Simulation summary

- Pt5CoCu4Bi2 [Cm]: LDA density of states within about 0.4 eV of the Fermi energy 0.649 states/eV per atom, spin polarization near EF -37.96 %, maximum local spin moment 1.604 μB
- YInOS2 [P4/nmm]: MACE-MPA-0 (machine-learned potential) ΔEf -1.86 eV per atom
- intermetallic IrPd₃ [Pm-3m]: rMS-RPBEl (remark: doubtful) mean Fermi velocity ⟨vF⟩ 3.414 10⁵ m/s
- MgPb₃Sn₂S₆ (magnesium lead tin sulfide) [P3m1], in the MgPb₃Sn₂Se₆ lattice: r²SCAN (remark: doubtful: two programs disagree under PBEsol) theoretical minimum direct energy gap 1.229 eV